Computed values

Within PBEsol, orthorhombic SrMg2Ag (Cmcm) is found to have a density of states N(E) averaged over approximately E_F ± 0.2 eV of 0.573 states/eV per atom, a modulus of rigidity (Hill average) of 19.14 GPa, a Young's modulus (Voigt–Reuss–Hill average) of 48.56 GPa, a Poisson's ratio ν_H in the Hill approximation of 0.269, a longitudinal wave speed c_L in a polycrystal of 3.949 km/s and a shear sound speed (polycrystalline) of 2.221 km/s.